First-principles data

When the gas-phase dissociation ZrCp → Zr + Cp is calculated with B2GP-PLYP-D3(BJ)//ωB97X-D3(BJ) (remark: not checked against measurements; a ground state's spin is unsure; an atom's spin-orbit lowering may be too small), the D_0 is 4.09 eV.
When an I atom (bonded to 3 Ru of the surface; one of 4 alike) of reacted SiI4 (split into Si (on Ru) and 4 × I (on Ru)) on bare Ru(0001) (coverage 0.99 per nm²) is calculated with r2SCAN ΔSCF on r2SCAN+rVV10 geometries (remark: not checked against measurements; other products may be lower), the chemical shift of the iodine 3d5/2 binding energy relative to iodine bonded to silicon in SiI₄ vapour, corrected by adding the work function of the adsorbate-free surface is -1.59 eV, the initial-state I 3d5/2 chemical shift referenced to Si-bonded I in the free SiI₄ molecule, after adding the surface's pre-adsorption work function is 1.09 eV and the final-state contribution to the I 3d5/2 core-level shift relative to I bonded to Si in gas-phase SiI₄, with the work function of the adsorbate-free surface added is -2.68 eV.
We ran r²SCAN on the Σ59 (553)[1-10] symmetric tilt grain boundary in diamond-cubic Ge (remark: from thin grains and few k-points, so it can be tenths of an eV off; may depend on the cell's size) and found that its E_HOMO − E_VBM,bulk is -0.08 eV and its lowest unoccupied level with respect to the bulk conduction band bottom is -0.25 eV.
We ran r2SCAN+rVV10 on HfCl4 adsorbed on a full inhibitor layer of 3-hexyne (bound by hexyne → C6H9* + ½ H2; 3.3 per nm²) on bare Mo(110) (1.54 nm² cell) (remark: not checked against measurements) and found that its adsorption energy for molecular (undissociated) adsorption, negative if favourable is -0.52 eV.
We ran transition-state theory on optB88-vdW//r2SCAN+rVV10 on the reaction MoCl5 → MoCl4* + Cl* at a full inhibitor layer of pyridine (bound by pyridine → C5H4N* + ½ H2; 4.7 per nm²) on clean Cu(111) (A = 1.48 nm², P = 10 Pa) (remark: not checked against measurements; each molecule is taken to wait as the bound ion; from a constrained structure, not a true saddle; the adsorbed precursor is ionized, so this holds only at about one per cell; the inhibitors move aside, over an unknown barrier; the top may be a constrained point on the way into the layer; with estimated vibrations) and found that its Arrhenius activation energy of the reaction from the adsorbed state at 400 °C is 1.52 eV, its lg(k/s⁻¹) for the reaction starting from the adsorbed state, 400 °C is 1.0 and its log10 of the one-way (forward) rate per site in s⁻¹ at 400 °C, with no reverse reaction is 1.0.
We ran rev-vdW-DF2 on an adsorbate layer of NO on Mo₅Si₃(110) with Si termination (slab area 1.01 × 10⁻¹⁴ cm² per cell) (remark: not checked against measurements) and found that its average adsorption energy per adsorbate at a coverage of 1.0 nm⁻² (negative if bound) is -2.83 eV, its average adsorption energy per adsorbate at a coverage of 4.0 nm⁻² (negative if bound) is -2.47 eV, its average adsorption energy per adsorbate at a coverage of 5.0 nm⁻² (negative if bound) is -2.32 eV and its average adsorption energy per adsorbate at a coverage of 6.0 nm⁻² (negative if bound) is -2.23 eV.
We ran r2SCAN-D4//ωB97X-D3(BJ) on dissociative electron attachment to gas-phase Mo(CO)₂(NH₃) producing Mo(CO)(NH₃)⁻ and CO (remark: not checked against measurements; a ground state's spin is unsure) and found that its thermochemical reaction threshold ΔE(0 K) is 1.54 eV.
We ran PBE0-D3(BJ)//ωB97X-D3(BJ) on gaseous FeBr(CO)4⁺ (singlet, cation of: bromotetracarbonyliron) (remark: a ground state's spin is unsure) and found that its ΔE_el (quintet − singlet) is 0.31 eV and its ΔE(singlet → triplet) excluding zero-point energy is 0.29 eV.
When the gas-phase dissociation ZnMe(CH2SiMe3)⁺ → ZnMe + CH2SiMe3⁺ (rearranged) is calculated with ωB97M-V//ωB97X-D3(BJ) (remark: not checked against measurements), the dissociation energy at 0 K is 1.13 eV.
We ran r2SCAN+rVV10//rev-vdW-DF2 on cyclo[CCHCHCHCH] adsorbed on Si-terminated C54-TiSi2(111) precovered with 8.8 Si per nm² (slab area 1.36 × 10⁻¹⁴ cm² per cell) (remark: the same calculation in rev-vdW-DF2 missed its lab check on clean surfaces) and found that its E_f (vs. CH₄(g), H₂(g)) is 6.65 eV.
When a germanium atom occupying a sulfur lattice site in 2H-MoS₂ (space group P6₃/mmc) is calculated with HSE, the Ge–Mo nearest-neighbour bond length for charge 0 is 2.55 angstrom, the Ge dopant offset from the lattice site at q = 0 is 0.33 angstrom, the Ge–Mo nearest-neighbour bond length for charge -1 is 2.52 angstrom and the Ge dopant offset from the lattice site at q = -1 is 0.19 angstrom.
We ran ωB97M-V//ωB97X-D3(BJ) on TiF₃(OH)⁻(g) → TiF₂(OH)(g) + F⁻(g) (remark: not checked against measurements) and found that its dissociation energy at 0 K is 3.62 eV.
We ran ωB97M-V/SMD//B3LYP-D4 with no outer waters on aqueous [FeCl3(H2O)3] (distorted octahedral, sextet) and found that its highest occupied molecular orbital (HOMO) energy is -10.016 eV, its lowest unoccupied MO energy (orbital may be spatially diffuse) is -1.433 eV, its ΔG_solv (implicit solvent) is -152.9 kJ/mol and its total dipole moment is 15.12 D.
We ran CCSD(T)//ωB97X-D3(BJ) on the ionizing collision of an electron with a free CF₂ClI molecule producing CFClI + F⁺ + 2e and found that its thermochemical reaction threshold ΔE(0 K) is 22.11 eV.
We ran transition-state theory on r2SCAN+rVV10 on Mo(CO)6 adsorbed on bare NiAl(110) surface (A = 0.92 nm², P = 10 Pa) (remark: not checked against measurements) and found that its log10 θ_eq of the intact molecule at 250 °C, neglecting reactions is -6.7.
We ran HSE06 ΔSCF on r2SCAN geometries on low-density amorphous InGaZnO₄ (5.24 g/cm³) (defect-free, melt-quenched sample 6) (remark: such values missed their lab check; a learned potential made the glass) and found that its change in the mean O 1s − In 3d binding energy difference relative to crystalline In₂O₃ is 0.17 eV, its avg. O 1s − Ga 2p BE separation shift (sample minus β-Ga₂O₃ crystal) is -0.20 eV and its change in the mean O 1s − Zn 2p binding energy difference relative to crystalline ZnO is -0.38 eV.
When the nitrogen interstitial in β-Ga₂O₃ (defect charge -1, O site with coordination number 3, local symmetry Cs) is calculated with RPBE at r2SCAN's lattice, the N–O bond length at the defect is 1.427 angstrom.
When a Ta atom (bonded to 5 N at 2.13 to 2.26 Å; in the electrode's outer plane) in a stack of HfO₂ (amorphous) contacted on both sides by TaN(001) is calculated with PBEsol ΔSCF on r2SCAN geometries (remark: atoms' shifts narrowly missed their lab check; one small model of the interface), the offset of the solid's Fermi-referenced Ta 4f binding energy from the vacuum-referenced Ta 4f ionization energy of gaseous TaF₅ is -11.56 eV, the Ta 4f binding energy shift relative to the average peak position in the electrode interior is -0.23 eV, the initial-state (IS) term of the Ta 4f core-level shift (CLS) with the mean line inside the electrode set to zero is -0.34 eV and the core-hole screening contribution to the Ta 4f binding energy shift from the average line position inside the electrode is 0.11 eV.
We ran r²SCAN on an extra Pb atom in amorphous Pd78Cu6Si16 (relaxed from the largest voids, mean over sites) (remark: a learned potential made the glass) and found that its q_Bader(Pb) at the lowest-barrier saddle point is 0.61 e, its volume enclosed by the zero-flux surfaces around Pb at the lowest-barrier hop's saddle point is 18.5 Å3, its atomic magnetic moment of Pb at the saddle of the minimum-barrier hop is 0.0 μB and its nearest-neighbor distance of Pb at the saddle point of the lowest-barrier hop is 2.60 angstrom.
We ran RPBE//r2SCAN+rVV10 on the initially clean (101̄0) surface of AlN after 3.2 N per nm² have each been replaced by 3 Cl (periodic surface cell, 0.93 nm² in area) and found that its change in vacuum level on surface modification, aligned to the potential in the slab interior is 1.79 eV.
When Bi₂Tl (space group P6/mmm) (structure optimized with r2SCAN) is calculated with r2SCAN + spin-orbit coupling (remark: without dispersion, so weakly bound layers or chains may lie too far apart; the lattice has imaginary phonons at 295 K in one or more functionals), the mean Fermi velocity v_F is 9.98 ×10⁵ m/s.
We ran PBEsol + spin-orbit coupling + Landauer transport on the asymmetric 48.2° grain boundary (5 -7 1)/(-1 -1 1) (Σ15) in fluorite PtAl2 (remark: the same calculation in r2SCAN missed its lab check on pure metals' clean boundaries; a form of nearly equal energy has another resistance) and found that its resistance–area product (RA) is 1.10 fΩ m², its mean electron reflectivity seen from the (5 7̄ 1) grain is 48.3 %, its mean electron reflectivity seen from the (1̄ 1̄ 1) grain is 50.1 % and its Landauer conductance per unit cross-sectional area is 0.4461 ×10¹⁵ S/m².
When gaseous Ge2H4 (name: digermene) is calculated with binary-encounter-Bethe (BEB) theory on Hartree-Fock orbitals with an ωB97M-V threshold (remark: not checked against measurements), the 70 eV total electron ionisation (EI) cross-section is 9.14 Å², the 100 eV total electron ionisation (EI) cross-section is 8.25 Å², the 200 eV total electron ionisation (EI) cross-section is 5.88 Å², the 500 eV total electron ionisation (EI) cross-section is 3.18 Å² and the 1000 eV total electron ionisation (EI) cross-section is 1.86 Å².
When a pair of neutral Cl and Pb atoms in vacuum (b = 0 trajectory on the lowest electronic state found, as a function of relative translational energy) is calculated with scalar-relativistic PBE0 (remark: not checked against measurements; lacks spin-orbit coupling, which matters here), the distance of closest approach at 1 eV is 1.863 angstrom, the distance of closest approach at 3 eV is 1.791 angstrom, the distance of closest approach at 10 eV is 1.634 angstrom, the distance of closest approach at 30 eV is 1.415 angstrom and the distance of closest approach at 100 eV is 1.124 angstrom.
When the reaction O-H* + Ta(NtBu)(NMe2)3 → O-Ta(NHtBu)(NMe2)3* (Ta(NtBu)(NMe2)3 = (tert-butylimido)tris(dimethylamido)tantalum) on methyl-terminated amorphous SiO₂ with residual OH (2.8 Si-CH₃ and 1.4 OH per nm²), a model of SiOCH (1.45 nm² of surface per supercell) is calculated with HSE06-D3(BJ)//r2SCAN+rVV10 (remark: r2SCAN+rVV10 missed its lab check on barriers; one patch of a glass that a learned potential made; the slab may have a lower form), the activation energy from the adsorbed state is 0.31 eV and the apparent barrier (transition state vs. separated reactants) is -0.84 eV.
When the gas-phase reaction SiI2 → SiI + I is calculated with r2SCAN-D4//PBE0-D3(BJ), the bond dissociation enthalpy, ΔH_298 is 270.0 kJ/mol.
We ran r²SCAN on the silicon interstitial in ferroelectric LiNbO₃ (space group R3c) (remark: the guest may have taken a host atom's site) and found that its Si–O nearest-neighbour bond length for charge +4 is 1.76 angstrom.
When the breaking of the Ge-Si bond in a cluster model of SiGe, Ge(SiH₃)(OH)₂-SiH₃, on reaction with HF₂⁻ in the aqueous phase (3 additional explicit water molecules, 1 M etchant, associative mechanism) is calculated with LC-ωPBE-D3(BJ)/SMD//B3LYP-D4 (remark: this method missed its lab check), the ΔG of the reactant complex vs. separated reactants (25 °C) is 21.9 kJ/mol, the activation free energy from the separated reactants to the first transition state (Ge–F bond formation) at 25 °C is 52.6 kJ/mol, the Gibbs free energy of the first intermediate (adduct) relative to the separated reactants at 25 °C is 32.1 kJ/mol, the relative free energy of TS2 at 25 °C (Ge-Si cleavage, separated reactants taken as zero) is 149.5 kJ/mol, the Gibbs free energy change at 25 °C from the separated reactants to the second intermediate, with the bond broken and a new group bonded to the central atom is 139.8 kJ/mol and the ΔG‡ for H transfer via TS3 measured from the separated reactants at 25 °C is 141.2 kJ/mol.
When an In atom (with a share of the trapped electrons; neighbours O at 2.16, 2.23, 2.33 and 2.55 Å; nearest metal In at 3.20 Å; 3.32 Å from the defect) at interstitial H (charge -1; as a hydroxyl; nearest metals In at 2.5 Å, In at 2.8 Å, In at 2.8 Å, Ga at 2.8 Å and Zn at 2.9 Å) in amorphous phase of In-Ga-Zn-O with 10:1:1 cation stoichiometry is calculated with HSE06 on r2SCAN geometries (remark: such values missed their lab check, which had only other elements; a learned potential made the glass; it may ionize in a larger cell; metals trap two of the electrons, and in HSE06 such forms are almost never as stable as charge +1; includes a lasting rearrangement of the glass), the ¹¹⁵In NQCC (C_Q) is -311 MHz and the asymmetry parameter η of the electric field gradient tensor is 0.51.
When Si on Ni's site in NiSi (space group Pnma) is calculated with r2SCAN + dilute-defect thermodynamics (remark: not checked against measurements), the effective E_f of the defect in stoichiometric material at low T is 2.49 eV.
We ran RPBE on rescaled r2SCAN geometries on an unsupported Ø 1.28 nm nanowire with [110] axial orientation, made of W (space group Im3̄m) (36 atoms/cell, 300 K, I ∥ wire axis) (remark: not checked against measurements; the k-mesh may miscount a channel) and found that its ballistic conductance for a Fermi level shift of -0.2 eV is 9.15 G₀, its ballistic conductance for a Fermi level shift of -0.1 eV is 8.71 G₀, its ballistic conductance for a Fermi level shift of +0.1 eV is 6.00 G₀ and its ballistic conductance for a Fermi level shift of +0.2 eV is 6.21 G₀.
We ran r2SCAN on r2SCAN+rVV10 geometries on intact adsorbed NMe3 on Ir(111) surface with a 1/4 ML (2×2) oxygen overlayer in fcc hollow sites (at a coverage of 0.98/nm²) and found that its surface work function in the presence of the adsorbate is 4.51 eV.